DFT results

crystal	symmetry	functional	calculated energy band gap [eV]
ScRhAgAu	Pmmm	DFT (PBEsol)	0.00
LiCu$_{2}$VSe$_{4}$	P$\bar{4}$2m	HLE16	0.72